Compound & Case & Theory & Remark & Impurity segregation energy from the most stable site in the tungsten bulk (negative if the impurity is bound) [eV] \\
\hline
bcc W bicrystal containing interstitial C at an asymmetric Σ75 boundary, (3 -4 0)∥(2 -11 10), misoriented by 52.2° & 135 sites prescreened with a machine-learned potential, this one at rank 96 from the most stable, 0.66 solute atoms per square nanometre & DFT (PBEsol) & not checked against measurements & -0.81 \\